ωB97X-D3(BJ) run on the gas-phase oxidative addition CoCp(CO) + HCl → CoHCpCl(CO) (remark: a species has a lower, rearranged form) finished: Cl-H distance (broken bond, in the product) = 2.57 Å, Cl-H Mayer bond order (broken bond, in the product) = 0.02, Co-Cl distance (new bond in the product) = 2.20 Å, Co-Cl Mayer bond order (new bond in the product) = 0.93, Co-H distance (new bond in the product) = 1.44 Å, Co-H Mayer bond order (new bond in the product) = 0.82
r2SCAN+rVV10 run on otherwise H-passivated Si(001)-(2×1) surface, band of the symmetric N-H stretch of NH2 bonded to Ge (one mode per cell) at the reacting site after the step NH3(g) → NH2* + H* (at the two atoms of one dimer (bare Ge and bare Ge)), cell covering 2.4 square nanometres (remark: not checked against measurements; this method's intensities are noisy on Si and Ge, and weak ones by twofold or more; the product may have lower forms) finished: infrared intensity (per cell, field normal to the surface) = 2.5 km/mol
r2SCAN ΔSCF on r2SCAN+rVV10 geometries run on hydroxylated monoclinic HfO2(-111), with 2.3 terminal OH and 2.3 bridging OH per nm², Mo atom (in C5MoO5; bonded to 5 C, and to O of the surface) of the adsorbed product of the step Mo(CO)6 → Mo(CO)5* + CO, coverage 0.76 per nm² (remark: its lab check passed, but had no case like this; its calibration, in a metal, may not carry over; the product may have lower forms; less sure for a transition metal in a compound) finished: core-level Mo 3d5/2 binding energy (from the vacuum level of the adsorbate-free surface, calibrated to one measured line) = 233.56 eV
HSE06//r2SCAN+rVV10 run on Cl adsorbed on clean InP(110), coverage 5.4 nm⁻², reaction HCl(g) → Cl(surface) + 1/2 H2(g), simulation cell with a 1.47 nm² cross-section parallel to the surface (remark: r2SCAN+rVV10 missed its lab check on metals; a rebuilt layer, which a real surface needn't reach) finished: mean reaction energy (from zero up to this coverage) = -0.75 eV
LAK on r2SCAN geometries run on amorphous ternary oxide containing indium and zinc in a mole ratio of 2 to 1, O atom (bonded to 3 In and 1 Zn; 3.11 Å from the defect) at an O vacancy (charge +2; the missing O was bonded to 3 In and 1 Zn; nearest metals Zn at 1.9 Å, In at 2.3 Å, In at 2.6 Å, In at 2.7 Å and In at 3.2 Å) (remark: such values missed their lab check; a learned potential made the glass) finished: quadrupole coupling C_Q of ¹⁷O = -2.33 MHz
PBEsol ΔSCF on r2SCAN+rVV10 geometries run on pristine surface of amorphous InGaZnO4, C atom (bonded to H and 2 O) of intact adsorbed HCOOH, at a coverage of 0.86/nm² (remark: its lab check passed, but had no case like this; one small patch, and a learned potential made the glass; at best metastable, as a reacted form is lower; less sure, as electrons probably drifted into a level that the hole pulls down) finished: core-level C 1s binding energy (from the vacuum level of the adsorbate-free surface, calibrated to one measured line) = 294.84 eV
transition-state theory on r2SCAN+rVV10 run on amorphous SiO2 surface with an OH density of 4.1 nm⁻², reaction O-H* + Hf(MeCp)2Me(OMe) → O-Hf(MeCp)2(OMe)* + CH4 (Hf(MeCp)2Me(OMe) = methoxo(methyl)bis(methylcyclopentadienyl)hafnium) at a full inhibitor layer of (dimethylamino)trimethylsilane (bound by SiMe3(NMe2) + H* → SiC3H9* + C2H7N; 2.8 per nm²), less one molecule per cell,, A = 1.45 nm², P = 10 Pa (remark: not checked against measurements; one patch of a glass that a learned potential made; the slab has a lower form; with estimated vibrations) finished: log10 of the prefactor of the reaction from the adsorbed state in s⁻¹ (250 °C) = 11.2, log10 of the rate constant of the reaction from the adsorbed state in s⁻¹ (250 °C) = -0.6
scalar-relativistic r2SCAN run on an isolated pair of neutral B and Pt atoms, lowest electronic state found, positive if the Pt end is positive finished: dipole moment (0.5 Å apart) = -1.70 D, dipole moment (0.6 Å apart) = -1.64 D, dipole moment (0.7 Å apart) = -2.39 D, dipole moment (0.8 Å apart) = -0.51 D, dipole moment (0.9 Å apart) = -0.42 D, dipole moment (1 Å apart) = 0.00 D
a collision-limit estimate on ωB97M-V//PBE0-D3(BJ) run on gas-phase reaction ZnCl(NMe2) → Zn(NMe2) + Cl (remark: not checked against measurements) finished: log10 of an upper bound on the high-pressure rate constant in s⁻¹ (200 °C) = -32.6, log10 of an upper bound on the high-pressure rate constant in s⁻¹ (300 °C) = -23.9, log10 of an upper bound on the high-pressure rate constant in s⁻¹ (400 °C) = -17.8
r2SCAN+rVV10//rev-vdW-DF2 run on surface reaction RuCl4* + Si* ⟶ RuCl3* + SiCl* on the Ru(0001) slab (remark: this method puts whole depositions too far uphill) finished: reaction energy (each species adsorbed separately) = 0.46 eV
r2SCAN+rVV10 run on Co(0001) (clean surface), acetic acid adsorbed, cell footprint 0.84 nm² finished: molecular adsorption energy (negative if bound) = -0.87 eV
PBE0-D3(BJ)//ωB97X-D3(BJ) run on gaseous CF3Br, name: bromotrifluoromethane (remark: not checked against measurements) finished: adiabatic electron affinity = 0.88 eV, anion vertical detachment energy = 3.07 eV